First-principles data

| compound | case | method | remark | harmonic frequency [1/cm] |
|---|---|---|---|---|
| cubic O<sub>3</sub>Y<sub>2</sub> | Al–vacancy defect pair (Al<sub>Y</sub>–V<sub>O</sub>), charge +1, C1 symmetry, local vibrational mode: the only one, mainly a stretch of O-Al | RPBE at r2SCAN's lattice | its lab check passed, but had no case like this; may lie within the host's longitudinal optical band | 632 |